Simulation summary

| Formula | Symmetry | System | Functional | Result |
|---|---|---|---|---|
| Mg2CdZnO4 | Pm | neutral O vacancy (site 1 of 8), 64-atom cell, from the pure elements | HSE | formation energy 2.88 eV |
| Zn$_2$BaSi$_2$ | No. 139 | neutral Ba vacancy, 25-atom cell, from the pure elements | GGA-PBEsol | formation energy 3.32 eV |
| Pt4Pd5In4 | P-1 | Pb substituting for In (site 2 of 2), 1 in 8 | GGA-PBEsol | density of states within about 0.4 eV of the Fermi level 0.458 states/eV per atom |
| AlIn$_2$As$_3$ | No. 186 | (10$\bar{1}$0) slab, 10.9 Å film | HISS | ionization potential 5.54 eV |
| Hf6RuIn2 | P-62m | - | HISS | density of states within about 0.4 eV of the Fermi level 0.699 states/eV per atom |
| MoWZrN$_2$ | No. 9 | (010) slab, 5.2 Å film | GGA-PBEsol | surface energy 2.45 J/m2 |
| BiPd$_2$Ba$_5$ | No. 69 | neutral Bi antisite on the Pd site, 32-atom cell | r2SCAN+SOC | density of states within about 0.4 eV of the Fermi level 0.750 states/eV per atom |
| AlInBSb$_3$ | No. 8 | - | GGA-PBEsol | volume 26.6 Å³/atom |
| Al$_{12}$Mo$_2$TiTa | No. 139 | neutral Mo vacancy, 32-atom cell | r2SCAN+rVV10 | density of states within about 0.4 eV of the Fermi level 0.255 states/eV per atom |
| Zr$_2$Hf$_3$S$_4$Se$_6$ | No. 8 | ultrathin sheet, 2 layers | rVV10 | hole mass (harmonic mean over directions) 0.207 m_e |
| Zr3NbAl2C2 | P3m1 | - | PET-OMAD-S (machine-learned potential) | elastic constant C44 91.53 GPa; Poisson's ratio (Hill average) 0.223; longitudinal speed of sound in a polycrystal 6.419 km/s; transverse speed of sound in a polycrystal 3.834 km/s; elastic Debye temperature 499.4 K |
| Zn$_2$CdSe$_3$ | No. 119 | neutral Zn self-interstitial, 30-atom cell | MN15 | calculated widest gap near the Fermi level 2.212 eV; calculated gap between filled and empty levels 2.212 eV |
| AlGa$_3$Ir$_4$ | No. 123 | neutral Al antisite on the Ga site (site 1 of 2), 32-atom cell, from the pure elements | GGA-PBEsol | formation energy -0.97 eV |
| InMgLiO$_3$ | No. 44 | - | r²SCAN | volume 10.2 Å³/atom |
| Rh$_4$YLaSi$_4$ | No. 123 | neutral Y vacancy, 40-atom cell | r²SCAN | density of states within about 0.4 eV of the Fermi level 0.427 states/eV per atom |
| spinel V$_2$FeO$_4$ | - | Ti substituting for vanadium, 1 in 8 | r²SCAN | substitution energy -1.41 eV |